According to r²SCAN+rVV10, TlAuBr$_3$ [No. 36] has a colour CIELAB (L*) of 51, a colour CIELAB (a*) of 1, a colour CIELAB (b*) of 8 and a colour CIELAB (C*) of 8.
At the r²SCAN level, Pd$_8$Au$_2$P [No. 71] shows a colour CIELAB (L*) of 82, a colour CIELAB (a*) of 1, a colour CIELAB (b*) of 6 and a colour CIELAB (C*) of 6.
At the r²SCAN level, LaRh$_4$B [No. 191] shows a colour CIELAB (L*) of 83, a colour CIELAB (a*) of -1, a colour CIELAB (b*) of 1 and a colour CIELAB (C*) of 2.
At the r²SCAN level, ZrTa2C3 [Immm] shows a colour CIELAB (L*) of 64, a colour CIELAB (a*) of 16, a colour CIELAB (b*) of 12 and a colour CIELAB (C*) of 19.
According to r²SCAN, CaLaPdAu [No. 38] has a colour CIELAB (L*) of 74, a colour CIELAB (a*) of -2, a colour CIELAB (b*) of 0.00 and a colour CIELAB (C*) of 2.
According to r²SCAN, SrScAsH$_2$ [No. 63] has a colour CIELAB (L*) of 64, a colour CIELAB (a*) of -1, a colour CIELAB (b*) of -5 and a colour CIELAB (C*) of 5.
According to r²SCAN, EuLuPd$_2$ [No. 123] has a colour CIELAB (L*) of 81, a colour CIELAB (a*) of -5, a colour CIELAB (b*) of 16 and a colour CIELAB (C*) of 16.
According to r²SCAN, YGaGe [No. 9] has a colour CIELAB (L*) of 76, a colour CIELAB (a*) of 1, a colour CIELAB (b*) of 2 and a colour CIELAB (C*) of 2.
At the r²SCAN level, YAu2Si [Pnma] shows a colour CIELAB (L*) of 77, a colour CIELAB (a*) of -1, a colour CIELAB (b*) of -1 and a colour CIELAB (C*) of 1.
According to r²SCAN, IrAuZn$_2$ [No. 123] has a colour CIELAB (L*) of 77, a colour CIELAB (a*) of -1, a colour CIELAB (b*) of 2 and a colour CIELAB (C*) of 2.
According to r²SCAN, Sc2AsSe [Pmmn] has a colour CIELAB (L*) of 60, a colour CIELAB (a*) of -1, a colour CIELAB (b*) of -6 and a colour CIELAB (C*) of 6.
At the r²SCAN level, SrMg$_8$Ga$_4$ [No. 139] shows a colour CIELAB (L*) of 89, a colour CIELAB (a*) of 1, a colour CIELAB (b*) of 0.00 and a colour CIELAB (C*) of 1.
According to r²SCAN, Ca$_2$IrPtZn [No. 44] has a colour CIELAB (L*) of 74, a colour CIELAB (a*) of 1, a colour CIELAB (b*) of 4 and a colour CIELAB (C*) of 4.
At the r²SCAN level, Ag$_6$AuZn$_2$ [No. 12] shows a colour CIELAB (L*) of 94, a colour CIELAB (a*) of -2, a colour CIELAB (b*) of 10 and a colour CIELAB (C*) of 10.
At the r²SCAN level, Ca$_3$Au$_4$In$_4$ [No. 71] shows a colour CIELAB (L*) of 78, a colour CIELAB (a*) of 2, a colour CIELAB (b*) of 0.00 and a colour CIELAB (C*) of 2.
According to r²SCAN, Ba$_2$Pd$_3$Ga$_2$ [No. 12] has a colour CIELAB (L*) of 73, a colour CIELAB (a*) of 3, a colour CIELAB (b*) of 2 and a colour CIELAB (C*) of 4.
At the r²SCAN level, Ta$_2$WCo$_9$ [No. 123] shows a colour CIELAB (L*) of 84, a colour CIELAB (a*) of 0.00, a colour CIELAB (b*) of -1 and a colour CIELAB (C*) of 1.
At the r²SCAN level, WCr$_4$Ru [No. 216] shows a colour CIELAB (L*) of 85, a colour CIELAB (a*) of -1, a colour CIELAB (b*) of 7 and a colour CIELAB (C*) of 7.
According to r²SCAN+rVV10, LiSn2Br6 [Pnnm] has a colour CIELAB (L*) of 48, a colour CIELAB (a*) of 0.00, a colour CIELAB (b*) of -5 and a colour CIELAB (C*) of 5.
According to r²SCAN, ScHf$_5$Ir$_6$ [No. 71] has a colour CIELAB (L*) of 77, a colour CIELAB (a*) of 2, a colour CIELAB (b*) of 6 and a colour CIELAB (C*) of 6.
At the r²SCAN+rVV10 level, Ni$_2$AsSe$_2$ [No. 194] shows a colour CIELAB (L*) of 80, a colour CIELAB (a*) of 1, a colour CIELAB (b*) of -3 and a colour CIELAB (C*) of 3.
According to r²SCAN, CaCu$_5$ [No. 191] has a colour CIELAB (L*) of 84, a colour CIELAB (a*) of -1, a colour CIELAB (b*) of 6 and a colour CIELAB (C*) of 6.
At the r²SCAN level, WPt2Ag [P4/mmm] shows a colour CIELAB (L*) of 81, a colour CIELAB (a*) of 4, a colour CIELAB (b*) of 2 and a colour CIELAB (C*) of 5.
According to r²SCAN, Ti7TaN8 [Fm-3m] has a colour CIELAB (L*) of 92, a colour CIELAB (a*) of -5, a colour CIELAB (b*) of 33 and a colour CIELAB (C*) of 34.